Calculated properties

Zr₃Rh [Pm3̄n, #223] / r2SCAN (remark: without LO-TO splitting) / highest optical phonon frequency at Γ: 244 cm-1
CaCoSn [P4/nmm, #129] / PBEsol / V/N: 21.5 A^3/atom
MgSbTe₂Cl [C2/m, #12] / PBEsol (remark: doubtful) / ε∞ (isotropic average): 10.55 / long-wavelength refractive index n∞ averaged over polarisation directions: 3.248
Sr3PbO4 [Pm-3m] / PBEsol / incompressibility: 96 GPa
KLaIn₂Cl₆ [R3, #146] / WC (remark: doubtful: it includes the strain energy of another functional's geometry) / ΔEf: -1.67 eV per atom
Ag₇Ga [Fmmm, #69] / HSE06 / ΔEf: -0.01 eV per atom
Sr2FeMoO6 [P4/mmm], P4/mmm order with 33% unlike pairs / HSE06 / magnetic moment per atom: 0.46 Bohr magnetons per atom; vs lab value: Sr2FeMoO6 (perovskite, Fe/Mo ordered): saturation moment per atom 0.4 μB (approximate, low temperature, extrapolated to full Fe/Mo order, neutron powder diffraction)
Y4CdAuZn2 [Pmm2] / PBEsol / V/N: 22.7 A^3/atom